DFT results

We ran PBEsol on a (110)-oriented surface of BiAgF4 (I4_1md, No. 109) (10.8 Å film) and found that its conduction band minimum below the vacuum level is 3.79 eV. We ran PBEsol on a (100)-oriented surface of SnCdNaKS4 (I-4, No. 82) (13.9 Å film) and found that its conduction band minimum below the vacuum level is 4.13 eV. We ran revTPSS on a (100)-oriented surface of SnPb4S3Se2 (Imm2, No. 44) (8.4 Å film) and found that its conduction band minimum below the vacuum level is 3.44 eV. We ran LDA on a nanosheet of Sn2TiZr2Se10 (C2/m, No. 12) (1 layer) and found that its conduction band minimum below the vacuum level is 5.65 eV.